Simulation summary

## ZnSiBr6, sheet
HSE06@PBE results
E_vac − E_CBM: 3.96 eV

## ordered In0.5Ga0.5S, atomically thin sheet, -1% in-plane biaxial strain
r2SCAN results
remark: doubtful
E_vac − E_CBM: 4.28 eV

## ordered Mo0.25W0.75Se2, atomically thin sheet, +2% in-plane biaxial strain
r2SCAN results
E_vac − E_CBM: 4.11 eV

## In5SbSe9, atomically thin sheet
PBEsol results
remark: doubtful
E_vac − E_CBM: 5.13 eV

## HfS5SeSn2, atomically thin sheet, +0.75% in-plane biaxial strain
r2SCAN results
remark: doubtful
E_vac − E_CBM: 5.61 eV

## bismuth chloride (BiCl3), atomically thin sheet
PBE0@PBE results
E_vac − E_CBM: 3.65 eV

## AsMn2O6P, atomically thin sheet
r2SCAN+rVV10 results
remark: not the ground state
E_vac − E_CBM: 3.00 eV

## GeS2, sheet
SCAN results
E_vac − E_CBM: 4.11 eV

## bismuth telluride (Bi2Te3), atomically thin sheet, +2% in-plane biaxial strain
PBEsol results
E_vac − E_CBM: 4.74 eV

## GeSb4SnTe8, atomically thin sheet
PBEsol results
remark: doubtful
E_vac − E_CBM: 4.95 eV

## tungsten ditelluride (WTe2), atomically thin sheet
LAK results
E_vac − E_CBM: 3.61 eV

## BiGeSbTe4, atomically thin sheet, uniaxial Δa/a0 = +3%, with a the shortest lattice vector
HSE06@PBE results
remark: doubtful
E_vac − E_CBM: 4.19 eV

## SnSSe, sheet
PBEsol results
E_vac − E_CBM: 5.33 eV

## Sc2In2SeS3Te2, sheet
PBEsol results
remark: doubtful
E_vac − E_CBM: 5.24 eV

## HfI2N2Zr, atomically thin sheet
PBE results
remark: doubtful
E_vac − E_CBM: 4.08 eV

## GeSSe, atomically thin sheet, +2% in-plane biaxial strain
PW91 results
remark: doubtful
E_vac − E_CBM: 6.09 eV

## bismuth sulfide (Bi2S3), atomically thin sheet
HSE06@PBE results
E_vac − E_CBM: 5.19 eV

## CaCl4Zn, atomically thin sheet, +3% in-plane biaxial strain
PBE results
E_vac − E_CBM: 4.01 eV

## arsenic trisulfide (As2S3), atomically thin sheet
PBEsol+D3 results
E_vac − E_CBM: 3.73 eV

## Mg2SSe6Si, atomically thin sheet, -1.5% in-plane biaxial strain
r2SCAN results
remark: doubtful: the cells may differ in a second way, such as a distortion that only some of them made, so their differences needn't come from the stated change
E_vac − E_CBM: 5.05 eV

## PtSSe, atomically thin sheet
LDA results
E_vac − E_CBM: 4.65 eV

## ClPPbSr, atomically thin sheet
PBE0@PBE results
remark: doubtful
E_vac − E_CBM: 3.90 eV

## hafnium disulfide (HfS2), atomically thin sheet, +1.5% in-plane biaxial strain
HSE06@PBE results
E_vac − E_CBM: 4.61 eV

## ordered InSe0.5S0.5, atomically thin sheet
PBE results
remark: doubtful
E_vac − E_CBM: 4.92 eV